Simulation summary

DFT (r2SCAN) predicts that InGa3Sb3As (space group P3m1) has a C44 of 25.35 GPa, a ν (Hill average) of 0.261, an empirically estimated Vickers hardness of 4.585 GPa, a vL (polycrystal) of 4.124 km/s, a transverse acoustic velocity vT in polycrystalline form of 2.345 km/s and an elastic-constant Debye temperature TD of 253.4 K.